Simulation summary

- ErRhSn in P-62m, No. 189: r²SCAN reflection dip wavelength λ_dip 700 nm, reflectance at the dip minimum 43 %
- EuMo2Ge2N in P4/mmm, No. 123: r²SCAN reflection dip wavelength λ_dip 420 nm, reflectance at the dip minimum 47 %
- Sc3Cu2Al4 in C2/m, No. 12: r²SCAN reflection dip wavelength λ_dip 440 nm, reflectance at the dip minimum 36 %
- ScHf5Fe6 in Immm, No. 71: r²SCAN reflection dip wavelength λ_dip 520 nm, reflectance at the dip minimum 47 %
- HoCuIn in P-62m, No. 189: r²SCAN reflection dip wavelength λ_dip 410 nm, reflectance at the dip minimum 45 %
- SrAg2BiSb in P4/nmm: r2SCAN+rVV10 reflection dip wavelength λ_dip 690 nm, reflectance at the dip minimum 34 %
- Ba2GaAl2 in C2/m, No. 12: r²SCAN reflection dip wavelength λ_dip 550 nm, reflectance at the dip minimum 41 %
- Y2Pd4GaSn3 in P-4m2, No. 115: r²SCAN reflection dip wavelength λ_dip 400 nm, reflectance at the dip minimum 35 %